Computed values

compound & symmetry & case & method & remark & result \\
\hline
Cu$_2$SnBr$_6$ & R$\bar{3}$, #148 & freestanding sheet, 3L & r2SCAN+D3(BJ) & - & calculated minimum direct band gap 0.492 eV \\
ordered Mg$_{0.8}$Zn$_{0.2}$Rh & P4/mmm, #123 & - & DFT-r2SCAN & - & V/N 14.5 Å3/atom \\
ZrSnSSe3 & Pm & sheet, 2 layers & DFT (LDA) & - & hole effective mass (harmonic mean over directions) 0.257 m_0 \\
La$_6$RhSn$_2$ & P31m, #157 & neutral hydrogen interstitial defect ($\mathrm{H_{i}}$), calculated in a cell of 27 atoms & optPBE-vdW & - & density of states N(E) averaged over approximately E$_F$ ± 0.4 eV 1.096 states/eV per atom \\
CoGeTe & Pbca, #61 & neutral cobalt vacancy defect (VCo), 24-atom supercell, elemental reference states & DFT-r2SCAN & - & energy of formation 1.89 eV \\
BaSi2-type BaGe$_2$ & - & barium-site lanthanum (LaBa) (9-fold site), site fraction 1/16 & DFT-r2SCAN & - & unit-cell parameter a 9.081 angstrom; length of lattice vector b 6.816 angstrom; lattice constant c 11.65 angstrom; average distance from the dopant site to its 9 nearest neighbors 3.374 angstrom; atomic volume change ΔΩ/Ω$_0$ -1.868 % \\
CuInSn & F$\bar{4}$3m, #216 & - & DFT-HSE06 & - & calculated electronic band gap 0.00 eV \\
SiO2 & Ama2 & S substituting for O (site 1 of 3), 1 in 32 & DFT-HSE06 & - & substitution energy 3.71 eV \\
ScCoBN & P4/nmm & In substituting for Sc, 1 in 8 & optB86b-vdW & - & density of states N(E) averaged over approximately E$_F$ ± 0.4 eV 0.331 states/eV per atom \\
Co$_5$Ag$_2$Cu & P3m1, #156 & silver-site gold (AuAg) (next to 6 Ag and 6 Co), Au doping level: 25% & DFT (LDA) & - & density of states N(E) averaged over approximately E$_F$ ± 0.4 eV 0.992 states/eV per atom; electron spin polarization in an energy window around E$_F$ -54.19 %; total magnetization of the cell 15.49 Bohr magnetons; maximum local spin moment 1.595 Bohr magnetons \\
Ti4VPd3 & P4/mmm & - & DFT-PBEsol & - & frequency of the lowest Γ-point optical mode (negative values denote imaginary frequencies) 67.26 cm-1 \\
Sc$_3$CuZn$_3$Si$_2$ & P31m, #157 & neutral scandium-on-zinc antisite defect (ScZn), calculated in a cell of 27 atoms & DFT-r2SCAN & - & mean outward relaxation of the nearest neighbours around the defect 0.057 angstrom; largest displacement of a host atom 0.100 angstrom \\
ordered In$_{0.5}$Ga$_{0.5}$As(010) surface & Pmc2$_1$, #26 & 7.2 Å thick film & DFT-r2SCAN & - & surface energy per unit area 0.55 J/m^2 \\
GeRhTe$_3$ & - & neutral germanium-on-tellurium antisite defect (GeTe) in a sheet, calculated in a cell of 30 atoms & HSEsol & - & calculated largest spacing between adjacent energy levels near the Fermi level 0.798 eV; calculated occupied-unoccupied gap 0.798 eV \\
Zr$_2$Ir(101) surface & I4/mcm, #140 & 8.5 Å thick film & DFT-PBEsol & - & surface energy per unit area 1.99 J/m^2 \\
Mg$_4$NiCu$_2$ & R$\bar{3}$m, #166 & - & DFT-PBEsol & - & C$_{33}$ 98.46 GPa; C$_{44}$ 30.63 GPa; Poisson's ratio ν$_H$ in the Hill approximation 0.318; longitudinal sound speed in the polycrystalline material 5.001 km/s; polycrystalline transverse sound velocity 2.583 km/s; Θ$_D$ (elastic) 338.9 K \\
Sr$_3$Cu$_4$As$_4$ & P$\bar{3}$m1, #164 & neutral strontium vacancy defect (VSr) (site 2 of 2), 33-atom supercell, elemental reference states & DFT-HSE06 & doubtful: it includes the strain energy of another functional's geometry & energy of formation 4.12 eV \\
BeTl2SiTe4 & I-42m & - & DFT-PBEsol & - & frequency of the lowest Γ-point optical mode (negative values denote imaginary frequencies) 22.17 cm-1 \\
Cs$_2$NiCl$_5$ & I4mm, #107 & - & DFT-r2SCAN & - & theoretical density 3.136 g/cm³; ⟨d$_{NN}$⟩ 2.573 angstrom; unit-cell parameter a 7.303 angstrom; lattice constant c 9.961 angstrom; mean Cs–neighbor distance (10 nearest neighbors) 3.617 angstrom \\
Zr4CoGa & P4/mcc & neutral Co vacancy, 24-atom cell, from the pure elements & DFT-HSE06 & doubtful: it includes the strain energy of another functional's geometry & energy of formation 1.53 eV \\
RuCo7Ni4 & P3m1 & - & DFT-PBEsol & doubtful & formation enthalpy 0.05 eV per atom \\
In$_2$SbBi(110) surface & I$\bar{4}$2d, #122 & 4.7 Å thick film & DFT (LDA) & - & calculated electronic band gap 0.96 eV \\
Sc$_2$Co$_2$Zn(100) surface & Immm, #71 & 9.8 Å thick film & rev-vdW-DF2 & doubtful: it includes the strain energy of another functional's geometry & surface energy per unit area 1.85 J/m^2 \\
Ta$_2$Au(100) surface & Fmmm, #69 & 9.1 Å thick film & r2SCAN+D3(BJ)-ATM+SOC & - & surface energy per unit area 2.77 J/m^2 \\
Ti$_3$Ir$_2$Pd(101) surface & P4/mmm, #123 & 11.1 Å thick film & DFT-HSE06 & doubtful: it includes the strain energy of another functional's geometry & surface energy per unit area 2.28 J/m^2 \\
CaAg$_4$P$_2$ & Cmmm, #65 & phosphorus-site silicon (SiP), Si doping level: 12.5% & DFT-r2SCAN & - & unit-cell parameter a 4.141 angstrom; length of lattice vector b 15.09 angstrom; lattice constant c 4.120 angstrom; average distance from the dopant site to its nearest neighbor 2.226 angstrom; atomic volume change ΔΩ/Ω$_0$ 0.032 % \\
ScMnSi & - & (100) slab, ≈8-Å-thick layer with the outermost Mn substituted by V, indices in the ordered crystal's lattice basis & PBEsol+DMFT & - & largest long-lived d-shell local moment in the paramagnetic state 0.592 Bohr magnetons; highest instantaneous on-site magnetic moment of the d electrons 2.045 Bohr magnetons; mass enhancement factor 1.378 \\
ordered Ta$_{0.5}$Nb$_{0.5}$Pd$_5$Ag$_2$ & Cmmm, #65 & - & r2SCAN+SOC & doubtful: it includes the strain energy of another functional's geometry & formation energy referenced to the I4/mmm phases of NbPd$_5$Ag$_2$ and TaPd$_5$Ag$_2$ 0.043 meV/atom \\
TaPd(100) surface & P4/nmm, #129 & 9.8 Å thick film & DFT-PBEsol & - & workfunction 4.16 eV \\
Pd3Au2In3 & P63/mcm & - & DFT-PBEsol & - & density of states N(E) averaged over approximately E$_F$ ± 0.4 eV 0.441 states/eV per atom \\
ordered In$_{1.5}$Ga$_{0.5}$NAs & Cm, #8 & - & PET-OMAD-S+D3(BJ) (machine-learned potential) & - & frequency of the lowest Γ-point optical mode (negative values denote imaginary frequencies) 47.26 cm-1 \\
Ag$_2$CdSnS$_4$ & Pm, #6 & neutral silver vacancy defect (VAg) (site 1 of 2), 32-atom supercell, elemental reference states & SCAN & doubtful: it includes the strain energy of another functional's geometry & energy of formation 0.97 eV \\